| Crystal | Space group | Functional | Net magnetic moment [μB per atom] |
|---|---|---|---|
| MnPdHg8 | I4mm | r2SCAN | 0.0 |
| V2B | I4/mcm | PBE | 0.0 |